First-principles data

clean ruthenium (0001) surface, ordered monolayer of the thiol C11H24OS (R-SH → RS* + ½ H2, R = 11-hydroxyundecyl), coverage 3.97 molecules nm⁻², 1 per surface cell | optB88-vdW on rev-vdW-DF2 geometries (remark: this kind of calculation missed its lab check; such changes were mostly too negative; noisy by about 0.05 eV) | change in work function on coating -2.88 eV
bare Mo(110), ordered monolayer of the sulfonic acid C8H18O3S (R-SO3H → RSO3* + ½ H2, R = octyl), 4.77 molecules per nm², 1 per cell | BEEF-vdW on rev-vdW-DF2 geometries (remark: this kind of calculation missed its lab check; such changes were mostly too negative) | change in work function on coating -2.91 eV
bare TiN(100), ordered monolayer of the sulfonic acid C12H26O3S (R-SO3H → RSO3* + ½ H2, R = dodecyl), 3.74 molecules per nm², 1 per cell | BEEF-vdW on rev-vdW-DF2 geometries (remark: this kind of calculation missed its lab check; such changes were mostly too negative) | change in work function on coating 1.23 eV
bare rutile TiO2(110), ordered monolayer of the phosphonic acid C12H27O3P (R-PO(OH)2 → RPO3H* + H*, R = dodecyl, H* on a surface anion), coverage 5.23 molecules nm⁻², 2 per surface cell | r2SCAN+rVV10 on rev-vdW-DF2 geometries (remark: this kind of calculation missed its lab check; sensitive to the slab's thickness; such changes were mostly too negative; not every molecule is bonded to the surface; protons moved, so the layer isn't quite the equation's product) | change in work function on coating (the step in the vacuum level, with no band bending) -1.59 eV
clean gold (111) surface, ordered monolayer of the thiol C11H24S (R-SH → RS* + ½ H2, R = undecyl), coverage 5.49 molecules nm⁻², 2 per surface cell | optB88-vdW on rev-vdW-DF2 geometries (remark: this kind of calculation missed its lab check; without the metal adatoms that real thiolates bind; such changes were mostly too negative; noisy by about 0.05 eV; without the herringbone reconstruction) | change in work function on coating -1.46 eV
clean monoclinic HfO₂(001), ordered monolayer of the phosphonic acid C18H39O3P (R-PO(OH)2 → RPO3H* + H*, R = octadecyl, H* on a surface anion), coverage 2.53 molecules nm⁻², 2 per surface cell | optB88-vdW on rev-vdW-DF2 geometries (remark: this kind of calculation missed its lab check; such changes were mostly too negative; protons moved, so the layer isn't quite the equation's product; includes a rearrangement of the surface) | change in work function on coating (the step in the vacuum level, with no band bending) -1.19 eV
bare monoclinic WO3(001), ordered monolayer of the thiol C6H5F9S (R-SH → RS* + H*, R = 1H,1H,2H,2H-perfluorohexyl, H* on a surface anion), 3.69 molecules per nm², 2 per cell | rev-vdW-DF2 (remark: this kind of calculation missed its lab check; such changes were mostly too negative; protons moved, so the layer isn't quite the equation's product) | change in work function on coating (the step in the vacuum level, with no band bending) -0.58 eV
bare Co(0001), ordered monolayer of the thiol C11H24OS (R-SH → RS* + ½ H2, R = 11-hydroxyundecyl), 5.44 molecules per nm², 2 per cell | BEEF-vdW on rev-vdW-DF2 geometries (remark: this kind of calculation missed its lab check; such changes were mostly too negative) | change in work function on coating -1.74 eV
hydrogen-terminated silicon (100) 2×1 surface with one hydrogen atom on every dimer atom, ordered monolayer of the alkyne C12H5F17 (Si-H* + R-C≡CH → Si-CH=CHR*, R = 1H,1H,2H,2H-perfluorodecyl), coverage 2.26 molecules nm⁻², 2 per surface cell | optB88-vdW on rev-vdW-DF2 geometries (remark: this kind of calculation missed its lab check; such changes were mostly too negative) | change in work function on coating (the step in the vacuum level, with no band bending) 0.52 eV
clean Cu₂O(111), ordered monolayer of the thiol C6HF5S (R-SH → RS* + H*, R = pentafluorophenyl, H* on a surface anion), coverage 3.23 molecules nm⁻², 2 per surface cell | optB88-vdW on rev-vdW-DF2 geometries (remark: this kind of calculation missed its lab check; such changes were mostly too negative; a non-stoichiometric surface may be more stable; the molecules pull a cation off the surface, and may etch it) | change in work function on coating (the step in the vacuum level, with no band bending) 0.10 eV
bare monoclinic ZrO2(-111), ordered monolayer of the alcohol C12H26O (R-OH → RO* + H*, R = dodecyl, H* on a surface anion), 4.51 molecules per nm², 2 per cell | BEEF-vdW on rev-vdW-DF2 geometries (remark: this kind of calculation missed its lab check; such changes were mostly too negative; protons moved, so the layer isn't quite the equation's product) | change in work function on coating (the step in the vacuum level, with no band bending) -1.40 eV
clean α-Al₂O₃(0001) surface, ordered monolayer of the amine C4H11N (R-NH2 → RNH2*, R = butyl), coverage 3.41 molecules nm⁻², 2 per surface cell | BEEF-vdW on rev-vdW-DF2 geometries (remark: this kind of calculation missed its lab check; such changes were mostly too negative) | change in work function on coating (the step in the vacuum level, with no band bending) -2.28 eV